Q: What does r2SCAN+rVV10 give for a surface Zr atom (bonded to 6 O, and to F of the adsorbate; 1.7 Å below the adsorbate-free surface's top heavy atom; one of 3 alike) beside reacted NF3 (split into NO (with O from the slab, with no bond to the surface) and 3 × F (on Zr)) on hydroxylated (-111) surface of monoclinic ZrO2 with 4.5 bridging OH groups per nm² (areal coverage of 0.75 per square nanometer) (remark: other products may be lower)?
A: The min. Zr-O bond distance is 2.05 Å, the longest Zr–O bond length is 2.33 Å and the bond length between surface Zr and adsorbate F is 2.00 Å.

Task: estimate the HSE06 on r2SCAN+rVV10 geometries result for a (001) superlattice of perovskite SrTiO3 and BaTiO3 (3 and 1 cation planes in turn, stress-free, space group Cm) (remark: not checked against measurements; its symmetry isn't settled).
Answer: theoretical band-gap energy 3.5 eV

Q: What does r²SCAN give for interstitial Cu in a-SiCN:H with 21 at.% H (charge +1 e, most stable site in each amorphous cell, cell-averaged) (remark: this method missed its lab check; the glass is a bond-switching model; the guest binds to a flaw of the glass in some cells)?
A: The distance from Cu to its nearest neighbor is 1.75 Å.

Task: estimate the PBE0-D3(BJ)//ωB97X-D3(BJ) result for the gas-phase ion-pair formation e⁻ + Mn(MeCp)(CO) → Mn(MeCp)⁻ + CO⁺ + e⁻ (remark: not checked against measurements).
Answer: reaction threshold energy from thermochemistry at 0 K 14.27 eV

Task: estimate the optB88-vdW//rev-vdW-DF2 result for the reaction IrCl3* + Si* → IrCl2* + SiCl* on Si-terminated IrSi(011) (axes b < a < c) (remark: this method puts whole depositions too far uphill; a bond is so stretched that an adsorbate may be little more than its pieces).
Answer: surface reaction energy ΔE, each adsorbate in its own cell -0.68 eV

Task: estimate the r²SCAN result for gallium sesquioxide (Ga2O3) in C2/m (β-gallia structure, lattice parameters b < c < a, monoclinic angle 104°, compressed in the [100] direction with transverse and shear stresses relaxed).
Answer: energy increase ΔE over the unstrained state at 10% compressive strain 42.7 meV per atom and energy increase ΔE over the unstrained state at 12% compressive strain 55.3 meV per atom

Q: What does scalar-relativistic ωB97M-V give for the titanium–zirconium neutral-atom pair in isolation (lowest-energy state found, with respect to the isolated atoms) (remark: not checked against measurements)?
A: The V(r = 0.6 Å) is 865.8 eV, the V(r = 0.7 Å) is 517.9 eV, the V(r = 0.8 Å) is 308.6 eV, the V(r = 0.9 Å) is 186.0 eV, the V(r = 1 Å) is 116.6 eV and the V(r = 1.1 Å) is 72.43 eV.

Task: estimate the r2SCAN+rVV10 result for the reaction Ga (adatom) + Ge (top layer) → Ga (top layer) + Ge (adatom) (incorporation of an adatom) on clean Ge(001)-2×1 (2.56 nm² cell) (remark: not checked against measurements).
Answer: E_inc (negative = favorable) 0.03 eV

Task: estimate the rev-vdW-DF2 result for the reaction cyclo[CH2CHCHCHCHCH]* → C6H6* + H* on Si-terminated tetragonal WSi2(112).
Answer: length of the breaking C-H bond in the transition state 1.55 Å, ν‡ (magnitude of the imaginary frequency, fixed slab) 739 cm-1, total net Bader charge of the adsorbed species in the TS geometry -0.55 e and ZPE correction to Ea,fwd -0.17 eV

Q: What does binary-encounter-Bethe (BEB) theory on Hartree-Fock orbitals with an ωB97M-V threshold give for gaseous WF5(NHMe) (name: pentafluoro(methylamido)tungsten) (remark: not checked against measurements; Hartree-Fock's electronic state may differ from DFT's)?
A: The total cross section for ionization by electron impact at 100 eV is 12.1 Å², the total cross section for ionization by electron impact at 200 eV is 11.1 Å², the total cross section for ionization by electron impact at 500 eV is 7.28 Å² and the total cross section for ionization by electron impact at 1000 eV is 4.62 Å².

Q: What does r2SCAN+rVV10 give for a single Cu adatom on Ru(0001) with Cu in a quarter of its top layer (remark: not checked against measurements; the slab's magnetism may be an artefact; the added element's arrangement is assumed)?
A: The lowest hopping diffusion barrier is 0.183 eV.

Q: What does rev-vdW-DF2 give for HCHO on Rh(111) (remark: this method missed its lab check)?
A: The ΔE_ads (negative for stable adsorption) is -1.13 eV and the formation energy (gas-phase references: CH4, H2O, H2) is 1.20 eV.

Q: What does r2SCAN+rVV10 on rescaled rev-vdW-DF2 geometries give for one indium atom incorporated on the niobium sublattice of NbSi2 at 0.7 Å below the silicon-terminated (10-12) face (structural relaxation displaces indium from the site) (remark: the same calculation in rev-vdW-DF2 missed its lab check on pure metals)?
A: The substitutional impurity formation energy (μ_In set by gaseous InH3 minus 3/2 H2, μ_Nb by bulk solid Nb) is -0.56 eV and the impurity segregation energy, E(this site) − E(same site type 4.1 Å deep) is -2.93 eV.

Task: estimate the DFT-LDA result for few-layer MoS2 (N = 3) in the AbA BaB AbA configuration (site letters run upward through the stack, cations lowercase and anions uppercase) (remark: not checked against measurements).
Answer: theoretical band-gap energy 0.9 eV

Task: estimate the GGA-PBEsol result for Na hopping between interstitial positions in rhombohedral lanthanum aluminium oxide (path: the lowest for long-range travel, charge +1) (remark: rough, as the host's stress is far from linear; not checked against measurements).
Answer: migration volume (positive if pressure raises the barrier) 2.0 Å3, ∂Em/∂ε_biax in the (001) plane, tensile strain positive -228 meV/%, (∂Em/∂ε)_min over orientations, uniaxial stress along [100], tension positive -260 meV/% and upper limit over orientations of the slope of hopping barrier versus tensile strain, uniaxial loading along [100] 86 meV/%

Q: What does GGA-PBEsol give for calcium-doped wurtzite ZnO (8.33% of cation sites) ((0001) film, -1% epitaxial strain, one Zn44Ca4O48 SQS supercell) (remark: the same calculation in r2SCAN+rVV10 missed its lab check)?
A: The high-frequency relative permittivity ε∞ perpendicular to c is 4.85 and the electronic dielectric constant along [0001] is 4.97.